First-principles data

crystal, symmetry, theory, remark, lowest optical phonon at the zone centre (negative if imaginary) [cm⁻¹]
SrScSn, P4/nmm, PET-OMAD-S (machine-learned potential), -, 76.28
PdAu₈, I4/mmm, DFT-PBEsol, -, 72.86
Ga5PAs3Sb, Imm2, SevenNet-0 (machine-learned potential), -, 45.15
CdZn₄Se₄Te, I4̄m2, DFT-PBEsol, -, 40.44
CoVS₃, P2₁/m, SevenNet-0 (machine-learned potential), -, 90.17
BaMgAg₂In, I4̄m2, PET-MAD-S 1.6 (machine-learned potential), -, 71.89
Zr2TaSiC4, P3m1, DFT-PBEsol, -, 52.68
V₃Rh₇, C2/m, SevenNet-l3i5 (machine-learned potential), doubtful: it relaxed to a cell whose proportions differ from the given one's by over 8%, 48.35
Sc₄IrCu₂Al, R3̄m, PET-MAD-S 1.6 (machine-learned potential), -, 68.67
Ti₅Pt₄Pd, P4/mmm, PET-OMat-S (machine-learned potential), -, 41.87
Ti₂TaFe, P4/mmm, DFT-PBEsol, -, 146.9
PdSnS, P2₁3, PET-OMAD-S (machine-learned potential), -, 71.48
Re₂SSe₃, P1̄, rVV10, -, 113.0
SrMgZn₂Si₂, P3̄m1, DFT-PBEsol, -, 27.97
K₂MgCoH₆, P3̄m1, DFT-PBEsol, -, 97.31
Pd₄Au₄Bi, I4/mmm, DFT-PBEsol, -, 66.14
Hf₂Zr₃Se₁₀, C2/m, rVV10, -, 43.74
Zr₃Co₂PdAl₃, P6̄2m, DFT-PBEsol, -, 125.6
NbNiCuAl, F4̄3m, SevenNet-0 (machine-learned potential), -, 74.55
Hf₃S₅Te, P31m, rVV10, -, 52.59
Ti₃VC₃, Cmcm, PET-MAD-S 1.6 (machine-learned potential), -, 166.7
Ni₂GaS₃, Cc, DFT-PBEsol, -, 61.91
Fe₂Rh₆B, Fm3̄m, DFT (r2SCAN), -, 77.11
YCoRuGe₂, I4̄m2, MACE-MPA-0 (machine-learned potential), -, 74.73